Calculated properties

Compound; Symmetry; Functional; Result
Al7Ca3Ni2; R-3m; r²SCAN; "colour CIELAB (L*) 77; colour CIELAB (a*) 2; colour CIELAB (b*) -2; colour CIELAB (C*) 2"
Pd6Sc5Y; Cmmm; r²SCAN; "unscreened plasma energy of free electrons 5.98 eV; least unscreened plasma energy over polarisations 5.85 eV; lowest plasmon 10.80 eV; plasmonic quality −ε1/ε2 at 633 nm 0.93; sunlight absorbed by an opaque piece 38 %; daylight through a 10 nm film 57 %"
ScMn11B; P1; r²SCAN; states at the Fermi level 0.55 per eV per atom
AlBiO6Rh; P-31c; r²SCAN; volume 11 Å³/atom
CaIrNiP2; I-4m2; r²SCAN; "nearest neighbours (P–P) 2.30 Å; nearest neighbours (Ir–P) 2.34 Å; nearest neighbours (Ni–P) 2.34 Å; nearest neighbours (Ca–P) 3.03 Å"
CuGa6Ni; Cmmm; r²SCAN; formation energy -0.1 eV/atom
BaCo2O11Sn4; C2/c; r²SCAN+U; "energy above hull 0.0 meV/atom; density 6.62 g/cm³; formation energy with spin-orbit coupling -1.964 eV/atom"
Au2Ca6Ir; P2_1/c; r²SCAN; computed band gap with spin-orbit coupling 0.00 eV
AgBa2Bi4Rh3; P-4m2; r²SCAN+rVV10; formation energy -0.5 eV/atom
Y2RuIrZn; Imm2; r²SCAN; "elastic constant (C11) 159 GPa; elastic constant (C12) 74.7 GPa; elastic constant (C13) 113 GPa; elastic constant (C22) 180 GPa; elastic constant (C23) 77.0 GPa; elastic constant (C33) 199 GPa"
CsPO3; Pnma; r²SCAN + SOC; "valence spin splitting 0.00 meV; valence spin splitting coefficient α 0.00 eV Å; conduction spin splitting 0.00 meV; conduction spin splitting coefficient α 0.00 eV Å"
RuSbSc; Pnma; r²SCAN; resistivity times mean free path along worst axis 101 ×10⁻¹⁶ Ω m²
Sr2PtZrO6; Fm-3m; r²SCAN; "bulk over shear modulus 1.98; longitudinal sound speed 6.56 km/s; transverse sound speed 3.61 km/s; mean sound speed 4.02 km/s; Debye temperature 507 K; minimum lattice thermal conductivity 1.4 W/(m K)"
O6PbRa2Th; R-3; r²SCAN shifted to the HSE06 gap + SOC; "refractive index at 589 nm (across c) 2.13; refractive index at 589 nm (along c) 2.12"
Ni2Sb2Sc; P4/nmm; r²SCAN; formation energy -0.4 eV/atom
NiHf8Te6; Pmmn; r²SCAN; "elastic constant (C44) 28.1 GPa; elastic constant (C55) 39.3 GPa; elastic constant (C66) 46.0 GPa"